Q: What does HSE06 give for Ti3Fe3Ir3InGa2 in Imm2?
A: The formation energy referenced to the F-43m phases of TiFeIrGa and TiFeIrIn is 10.67 meV per atom.